Computed values

Within DFT (r2SCAN), tetragonal GaIn3Au4Sr2 (space group P-4m2, #115) is found to have an Im ε_inter at ħω = 0.5 eV of 103, an Im ε_inter at ħω = 0.75 eV of 45, an Im ε_inter at ħω = 1 eV of 34, an Im ε_inter at ħω = 1.25 eV of 28, an Im ε_inter at ħω = 1.5 eV of 28 and an Im ε_inter at ħω = 2 eV of 14.

hexagonal TiScB4 (space group P6/mmm, #191) was studied in DFT (r2SCAN), where its Im ε_inter at ħω = 3 eV equals 13 and its Im ε_inter at ħω = 5 eV equals 7.6.